DFT results

α-cristobalite SiO2(101) terminated by 4.9 non-geminal single silanol groups per nm², reaction O-MoCl4* + H2 → O-MoHCl3* + HCl (co-reactant's ligand exchange; following O-H* + MoCl5 → O-MoCl4* + HCl; the grafted Mo is bonded to one O of the surface), lateral cell area of 1.63 nm²
functional: r2SCAN+rVV10
ΔE_ZPE of the intrinsic activation barrier (adsorbed state → TS): 0.06 eV
zero-point vibrational energy (ZPVE) correction to the TS energy, relative to the separated reactants: 0.12 eV
zero-point correction to E_ads before reaction: 0.05 eV
ΔZPE of reaction (separated reactants → separated products): 0.08 eV

a-InGaZnO4 cooled at a rate of 270 × 10¹² K/s, In atom (bonded to 4 O; to 5 O without the defect; 3.24 Å from the defect) at an O vacancy holding two H (charge 0; as two H on metals; the missing O was bonded to 2 In and 2 Zn; nearest metals Zn at 1.8 Å, Zn at 2.0 Å, In at 2.2 Å, Ga at 3.4 Å and Ga at 3.5 Å)
functional: DFT-r2SCAN
remark: such values missed their lab check, which had only other elements; a learned potential made the glass; includes a lasting rearrangement of the glass; the sign means little, as η is near 1
nuclear quadrupole interaction constant C_Q(¹¹⁵In): -304 MHz
quadrupole asymmetry parameter η: 0.91

bare Si(100), with buckled dimers (p(2×2)), surface Si atom (bonded to 3 Si, and to N of the adsorbate; 0.3 Å below the adsorbate-free surface's top heavy atom; one of 2 alike) beside reacted N2H4 (split into 2 × NH2 (on Si)), coverage 0.85 per nm²
functional: r2SCAN ΔSCF on r2SCAN+rVV10 geometries
remark: other products may be lower
binding energy Eb of the silicon 2p3/2 level with respect to the vacuum level of the surface without adsorbates (calibrated to one measured line): 104.67 eV
Si 2p3/2 CLS relative to the substrate component: 0.42 eV
Si 2p3/2 CLS in the initial-state approximation, relative to the substrate peak: 0.07 eV
final-state contribution to the Si 2p3/2 core-level shift relative to the substrate peak: 0.35 eV

clean Ru(0001), bis(ethylcyclopentadienyl)ruthenium adsorbed on a full inhibitor layer of 1,2-ethanedithiol (bound by ethanedithiol → C2H5S2* + ½ H2; 3.2 per nm²), less one molecule per cell,, slab cell with a surface area of 1.57 nm²
functional: transition-state theory on r2SCAN+rVV10
remark: not checked against measurements; with estimated vibrations
Arrhenius parameter Ea of molecular desorption at 250 °C: 1.13 eV
log10(A_des / s⁻¹) for molecular desorption at 250 °C: 18.2
150 °C rate constant for desorption as the intact molecule, as log10(k/s⁻¹): 4.8
250 °C rate constant for desorption as the intact molecule, as log10(k/s⁻¹): 7.4
350 °C rate constant for desorption as the intact molecule, as log10(k/s⁻¹): 9.1

polar orthorhombic HfO2 (No. 29), He_i center, at the global minimum of its migration energy profile
functional: DFT-PBEsol
remark: a rival form or path lies close; not checked against measurements
P_min (q = 0), lowest principal value of the elastic dipole tensor Pij (P > 0 for expansion): 4.1 eV
intermediate eigenvalue of the elastic dipole tensor in charge state 0 (positive for lattice expansion): 5.9 eV
maximum eigenvalue of the elastic dipole tensor Pij for q = 0 (positive = expansive): 7.7 eV